Simulation summary

With PBEsol, we obtain for tetragonal ordered Ba₀.₅Ca₀.₅Se in P4/mmm a bulk modulus B of 45 GPa. With HSE06, we obtain for hexagonal calcium rhodium indium germanide (CaRh₃InGe) in P6̄m2 a bulk modulus B of 126 GPa. Calculations on monoclinic TaAsS in P2₁/c with SevenNet-0 (machine-learned potential) (remark: doubtful: it relaxed to a cell whose proportions differ from the given one's by over 8%) yield a bulk modulus B of 109 GPa. With PBEsol, we obtain for tetragonal yttrium iridium palladium carbide (Y₂IrPdC) in P4/mmm a bulk modulus B of 134 GPa. With SevenNet-0 (machine-learned potential), we obtain for WMoRu5Rh in Amm2 a bulk modulus B of 305 GPa. Calculations on trigonal Sr₃Se₂Te in P3̄m1 with PET-OMAD-S (machine-learned potential) yield a bulk modulus B of 41 GPa. Calculations on tetragonal calcium platinum telluride (CaPtTe) in I4₁md with PBEsol yield a bulk modulus B of 76 GPa. Calculations on monoclinic Al₄InNPAs₃ in Cm with PET-MAD-S 1.6 (machine-learned potential) yield a bulk modulus B of 80 GPa. With PBEsol, we obtain for CaAgO2 in C2/m a bulk modulus B of 104 GPa. Calculations on SrAu2Sn2 in P21/m with PBEsol yield a bulk modulus B of 72 GPa. Calculations on KLiTe in Pnma with PBEsol yield a bulk modulus B of 22 GPa. With PBEsol, we obtain for hexagonal Ti₄AuSiN₂ in P6̄m2 a bulk modulus B of 195 GPa. Calculations on Nb2CdCl6 in C2/m with rVV10 yield a bulk modulus B of 21 GPa. Calculations on monoclinic intermetallic Mo₃Ni₂ in C2/m with PET-OMat-S (machine-learned potential) yield a bulk modulus B of 231 GPa. Calculations on monoclinic Cu₂InGaSe₃S in Cm with PET-OMat-S (machine-learned potential) yield a bulk modulus B of 60 GPa. Calculations on tetragonal CaCuGeSi₂ in I4mm with PBEsol yield a bulk modulus B of 85 GPa.